Calculations on antipolar orthorhombic (Pbca) ZrO2 doped with 6.25 cat.% Nd, charge-compensated by oxygen vacancies on 1.56% of the O sites (coherent with the (001) plane of the polar phase at -2% biaxial strain, in its own most stable orientation, one SQS supercell (Zr30Nd2O63)) with r2SCAN+rVV10 yield a Bader charge of Nd (average) of 2.20 e, a Bader charge of Zr (average) of 2.68 e and a Bader charge of O (average) of -1.35 e.